DFT results

Compound & Space group & Theory & Energy of formation [eV/atom] \\
\hline
SrCaPt & F-43m & r2SCAN+rVV10 & -0.7 \\
HfVGe & I4/mmm & r2SCAN+rVV10 & -0.7 \\